InGaZnO4 in the amorphous state, O atom (bonded to 3 Ga; 2.52 Å from the defect) at an O vacancy (charge 0; the missing O was bonded to 1 Ga and 2 Zn; nearest metals Ga at 1.5 Å, Zn at 1.5 Å, Zn at 2.2 Å, Ga at 3.2 Å and Ga at 3.6 Å); r2SCAN (remark: not checked against measurements; a learned potential made the glass; with the core hole its sign may differ); initial-state contribution to the O 1s binding energy shift from the average over O atoms in the defect-free film 0.13 eV; defect-induced initial-state shift in the O 1s binding energy of the same atom -0.17 eV